According to RPBE, MgZnAl4O8 (space group F-43m) has a ΔE_mix vs. Fd-3m ZnAl2O4 and Fd-3m MgAl2O4 of -1.592 meV/atom.